DFT results

Ge substituting for In in La2Sc2In2O in I4/mmm (1 in 10) was studied in r2SCAN+SOC, where its near-Fermi-level density of states (DOS, window half-width ≈ 0.4 eV) equals 0.652 states/eV per atom.
Within r2SCAN, Mg substituting for Ga (Mg(Ga)) (site 1 of 2) in GaB2P3 in No. 156 (1 out of 8) is found to have a cell parameter a of 3.385 angstrom, a c lattice constant of 17.27 angstrom, an average nearest-neighbor distance at the 4-coordinate dopant site of 2.376 angstrom and a relative change in mean atomic volume of -0.315 %.
Within PBEsol, the Hf2Nb3TiC6(100) surface in No. 12 (9.5 Å thick) is found to have a specific surface energy of 3.72 J/m².
Within r2SCAN+D3(BJ)-ATM, the Cu2SiS3(010) surface in No. 43 (5.5 Å thick) is found to have a VBM depth below vacuum of 5.45 eV.